DFT results

With r2SCAN+rVV10, we obtain for Ag2CdP2S6 [C2/c] an rms atomic displacement of silver per Cartesian direction at 0 K of 0.056 Å, an rms atomic displacement of cadmium per Cartesian direction at 0 K of 0.047 Å, an rms atomic displacement of phosphorus per Cartesian direction at 0 K of 0.047 Å and an rms atomic displacement of sulfur per Cartesian direction at 0 K of 0.055 Å.
With DFT-r2SCAN, we obtain for MgZnO2 [P3m1] an rms atomic displacement of magnesium per Cartesian direction at 0 K of 0.051 Å, an rms atomic displacement of zinc per Cartesian direction at 0 K of 0.043 Å and an rms atomic displacement of oxygen per Cartesian direction at 0 K of 0.055 Å.
Calculations on BaP [P-62m] with r2SCAN+rVV10 yield an rms atomic displacement of barium per Cartesian direction at 0 K of 0.041 Å and an rms atomic displacement of phosphorus per Cartesian direction at 0 K of 0.058 Å.
With r2SCAN+U, we obtain for MnTiO4 [P21/c] an rms atomic displacement of manganese per Cartesian direction at 0 K of 0.034 Å, an rms atomic displacement of titanium per Cartesian direction at 0 K of 0.041 Å and an rms atomic displacement of oxygen per Cartesian direction at 0 K of 0.052 Å.
Calculations on L12 Mn3Rh [Pm-3m] with DFT-r2SCAN yield an rms atomic displacement of manganese per Cartesian direction at 0 K of 0.042 Å and an rms atomic displacement of rhodium per Cartesian direction at 0 K of 0.035 Å.
With r2SCAN+U, we obtain for Sr2MnSn2O8 [C2/m] an rms atomic displacement of strontium per Cartesian direction at 0 K of 0.039 Å, an rms atomic displacement of manganese per Cartesian direction at 0 K of 0.035 Å, an rms atomic displacement of tin per Cartesian direction at 0 K of 0.031 Å and an rms atomic displacement of oxygen per Cartesian direction at 0 K of 0.055 Å.
Calculations on Ca2ZnSb2 [Ibam] with r2SCAN+rVV10 yield an rms atomic displacement of calcium per Cartesian direction at 0 K of 0.057 Å, an rms atomic displacement of zinc per Cartesian direction at 0 K of 0.048 Å and an rms atomic displacement of antimony per Cartesian direction at 0 K of 0.041 Å.
With DFT-r2SCAN, we obtain for CaAlH5 [P21/c] an rms atomic displacement of calcium per Cartesian direction at 0 K of 0.054 Å, an rms atomic displacement of aluminum per Cartesian direction at 0 K of 0.054 Å and an rms atomic displacement of hydrogen per Cartesian direction at 0 K of 0.140 Å.